Calculated properties

compound & system & method & remark & segregation energy at the preferred site with respect to the substitutional position in bulk Ru (negative = exothermic) [eV] \\
\hline
hcp Ru (11$\bar{2}$2)[1$\bar{1}$00] symmetric tilt grain boundary containing P & area per solute atom of 0.95 nm² & RPBE & the same calculation in r2SCAN missed its lab check & -0.61 \\